## CaZnAl3 (No. 107)
r2SCAN meta-GGA results
cell volume per atom: 20 Å³ per atom

## M-LiTa3O8
r2SCAN meta-GGA results
formation enthalpy: -3.0 eV/atom